Computed values

EtI adsorbed on TiN(111), with a full layer of O in the places of the next N, and H on one O in three, coverage 1.08 per nm², intact | r²SCAN+rVV10 (remark: an idealized termination) | deformation energy of the surface: 0.01 eV | deformation energy of the adsorbate: 0.00 eV | interaction energy of the deformed adsorbate and surface: -0.57 eV | nonlocal dispersion term of the adsorption energy: -0.29 eV
Cl on O's site in amorphous In-Ga-Zn oxide (In:Ga:Zn = 4:1:1), at an O site originally bonded to Zn at 2.02 Å, In at 2.16 Å, In at 2.16 Å, In at 2.39 Å, Fermi level at the conduction band minimum, against ½Cl2 and ½O2 | r2SCAN (remark: a learned potential made the glass; not checked against measurements; one site in one model; in a larger cell the conduction band may take its electrons) | formation energy (charge -1): 3.02 eV
amorphous InGaZnO_x (In/Ga/Zn molar ratio 5/1/6), metal with the most spin at interstitial H (charge 0; with a neutral H atom or a hole on O) | r2SCAN (remark: a learned potential made the glass; the isotropic part lacks core polarization; such forms are almost never the stable ones; most sites ionize in HSE06) | isotropic ⁶⁷Zn hyperfine coupling (mean over 9 sites where that is Zn): -40.0 MHz | isotropic ⁶⁷Zn hyperfine coupling (lowest of 9 sites where that is Zn): -82.0 MHz | isotropic ⁶⁷Zn hyperfine coupling (highest of 9 sites where that is Zn): 5.0 MHz | scatter (1σ) of the isotropic ⁶⁷Zn hyperfine coupling (over 9 sites where that is Zn): 25 MHz | isotropic ⁶⁷Zn hyperfine coupling (mean over the 3 sites where it's bonded to 3 O and 1 H): -18.0 MHz | isotropic ⁶⁷Zn hyperfine coupling (mean over the 6 sites where it's bonded to 4 O and 1 H): -51.0 MHz
HfCuSi2 (P4/nmm, No. 129), r2SCAN lattice parameters and atomic positions | r²SCAN + Boltzmann transport with a constant mean free path (remark: this method missed its lab check) | ordinary weak-field Hall coefficient at 295 K (negative if electron-like) (field along a): 6.46 ×10⁻¹⁰ m³/C | ordinary weak-field Hall coefficient at 295 K (negative if electron-like) (field along c): 1.57 ×10⁻¹⁰ m³/C | ordinary weak-field Hall coefficient at 295 K (negative if electron-like) (averaged over directions): 4.83 ×10⁻¹⁰ m³/C
gas-phase dissociative electron attachment e⁻ + ZnMe(CH2Ph) → Zn(CH2Ph)⁻ + CH3 | ωB97M-V//ωB97X-D3(BJ) (remark: not checked against measurements) | thermochemical threshold energy at 0 K: 1.78 eV
Cu2O (Pn-3m), Fe on Cu's site | HSE06 | distance from the Fe atom to its nearest neighbour, O (charge +1): 1.85 Å | displacement of the Fe atom from the lattice site (charge +1): 0.00 Å | distance from the Fe atom to its nearest neighbour, O (charge 0): 1.85 Å | displacement of the Fe atom from the lattice site (charge 0): 0.00 Å
O* + NH3* → OH* + NH2* on Al-terminated Al3Ti(110) | rev-vdW-DF2 (remark: this method missed its lab check; the barrier may be too low, as DFT didn't follow the whole path) | activation barrier from the separately adsorbed reactants: 1.02 eV
t-HfO2:Mg (P42/nmc) with 3.12% Mg on the cation sublattice and 1.56% charge-compensating V_O on the O sublattice, zero stress, one Hf31MgO63 special quasirandom structure (SQS) | HSE06 (remark: the same calculation in r2SCAN+rVV10 missed its lab check; the tetragonal cell is distorted, and is tetragonal only on average; the cell is held, and may deform if free; linear only in small fields) | mean static permittivity (at fixed strain): 53.3 | lowest principal static permittivity (at fixed strain): 19.2 | middle principal static permittivity (at fixed strain): 52.8 | highest principal static permittivity (at fixed strain): 88.0
aqueous oxidation of the Si-Sb bond of SiH2(OH)-SbH2 (a cluster model of antimony-doped silicon) by HO2⁻, extra explicit H2O: 3, etchant: 1 mol/L, reaction type: multistep oxidation | DLPNO-CCSD(T)/CBS//B3LYP-D4 plus ωB97M-V/SMD solvation (remark: this method missed its lab check) | Gibbs energy of the reactant complex relative to the separated reactants (25 °C): -12.2 kJ/mol | Gibbs energy of the first transition state relative to the separated reactants (Si-O forms, 25 °C): 24.4 kJ/mol | Gibbs energy of the intermediate relative to the separated reactants (adduct, 25 °C): -9.6 kJ/mol | Gibbs energy of the second transition state relative to the separated reactants (Sb-O forms, Si-Sb breaks and O-O breaks, 25 °C): 8.3 kJ/mol | Gibbs energy of the product complex relative to the separated reactants (25 °C): -428.6 kJ/mol
unimolecular decomposition of MoCl2Br2(g) to MoClBr2(g) and Cl(g) | B2GP-PLYP-D3(BJ)//ωB97X-D3(BJ) (remark: not checked against measurements) | bond dissociation energy at 0 K: 3.56 eV
Mo(NH)Br2 adsorbed on Mo/N-terminated β-Mo2N(001) | rev-vdW-DF2 (remark: some starts fell apart, so it may be short-lived) | net Bader charge on the adsorbate: -0.86 e | work function change on adsorption (one adsorbate per 1.08 nm²): 0.02 eV | highest harmonic wavenumber of the adsorbate: 3346 cm-1
GaN, H substituting for N, neutral defect, hydrogen relaxed off-site into a vacancy–interstitial-like configuration, averaged over crystal directions | HSE06 (partly with r²SCAN force constants) + T-matrix and Boltzmann transport (remark: the same calculation in r2SCAN missed its lab check; from a small supercell, whose images affect the defect strongly) | threshold defect concentration (lowering the lattice thermal conductivity at 300 K by 10%): 3.2e+18 cm⁻³ | threshold defect concentration (lowering the lattice thermal conductivity at 300 K by 50%): 4.5e+19 cm⁻³
reaction GeCl3(OH)(g) + e⁻ → GeCl3⁻(g) + OH(g) | r²SCAN-D4//ωB97X-D3(BJ) (remark: not checked against measurements) | thermochemical threshold energy at 0 K: 0.24 eV
the Σ9 (221)[1-10] symmetric tilt grain boundary in fcc Au | RPBE (remark: the same calculation in r2SCAN missed its lab check) | grain boundary energy: 0.235 J/m²
layered hexagonal (held flat) ZnO with Mg on 16.7% of the cation sites, clamped to the wurtzite phase's (0001) plane at +2% biaxial strain, one quasi-random Zn40Mg8O48 cell | r²SCAN+rVV10 (remark: not checked against measurements) | energy relative to the wurtzite film: 124.8 meV per formula unit
PtSi(1 0 2) (Pnma, No. 62), outer planes as cut: Pt/Pt/Si/Pt at depths of 0.0/0.6/1.2/1.3 Å, axes: 5.7 × 3.6 × 6.0 Å | optB88-vdW//rev-vdW-DF2 (remark: not checked against measurements) | work function: 4.9 eV [lab value: PtSi (Pnma): work function 5.4 eV (approximate mid-value of reported values)]
diamond cubic Si (Fd-3m), Sn on Si's site next to interstitial C, charge +1, spin 1/2, about Cs symmetry, nucleus: Si with 1 C at 1.78 Å and 3 Si at 2.31 to 2.65 Å, 1.78 Å from the atom with the most spin | PBEsol on HSE06 geometries (remark: sensitive to the k-mesh) | net spin on the atom (in its Voronoi cell): 0.007 electrons
the gas-phase protolysis Pt(CH2CHCH2)2 + CH3OH → Pt(CH2CHCH2)(CH3O) + CH3CHCH2 | ωB97X-D3(BJ) | Pt-C distance (reacting bond in the first reactant): 2.11 Å | Pt-C Mayer bond order (reacting bond in the first reactant): 1.77 | Hirshfeld charge on the Pt in the first reactant: 0.27 e | H-O distance (reacting bond in the second reactant): 0.96 Å | H-O Mayer bond order (reacting bond in the second reactant): 0.98
bare W(110), C atom (in C2H6Al; bonded to 3 H and Al) of reacted AlMe2Cl (split into C2H6Al (on W) and Cl (on W)), coverage 0.88 per nm² | PBEsol ΔSCF on r²SCAN+rVV10 geometries (remark: its lab check passed, but had no case like this; other products may be lower) | core-level C 1s binding energy (from the Fermi level, calibrated to one measured line): 283.33 eV
AlN (P6_3mc, No. 186), ordered alloy with Si on 1 of 8 N sites, wurtzite, charge-neutral Al8N7Si supercell, space group P3m1, uniaxial tension along [0001], other stress components relaxed | PBEsol | true tensile stress (at 10.8% tensile strain): 24.8 GPa | true tensile stress (at 11.2% tensile strain): 24.9 GPa | true tensile stress (at 11.6% tensile strain): 24.3 GPa
AlMe2Cl adsorbed on bare Si0.5Ge0.5(100), with buckled dimers (p(2×2)), coverage 0.82 per nm², intact | rev-vdW-DF2//r²SCAN+rVV10 (remark: the same calculation in r2SCAN+rVV10 missed its lab check; one random arrangement of the alloy; counts from the monomer, though the vapour can be largely dimers; at best metastable, as a reacted form is lower in r2SCAN+rVV10) | adsorption energy (negative if bound): -1.58 eV
reactant complex of the gas-phase oxidative addition CoCp(CO) + SiH2Cl2 → Co(SiH2Cl)CpCl(CO), triplet electronic state | ωB97X-V | total Hirshfeld charge on the first reactant's atoms: -0.08 e | net spin population on the first reactant's atoms: 1.95
RuCl(CO)(a) → RuCl(a) + CO(a) on the ruthenium (0001) surface | harmonic transition-state theory on r²SCAN+rVV10//rev-vdW-DF2 (remark: the same calculation in rev-vdW-DF2 missed its lab check on barriers) | log10 of the forward rate constant in s⁻¹ (200 °C): 8.3 | log10 of the forward rate constant in s⁻¹ (300 °C): 9.1 | log10 of the forward rate constant in s⁻¹ (400 °C): 9.7 | log10 of the backward rate constant in s⁻¹ (300 °C, per site at unit coverages): 9.0
Ca-Nb co-doped m-HfO2 (P21/c), 3.12 cat% Ca and 6.25 cat% Nb, zero stress, one Hf29Nb2CaO64 special quasirandom structure (SQS) | HSE06 (remark: not checked against measurements) | mean optical permittivity: 4.33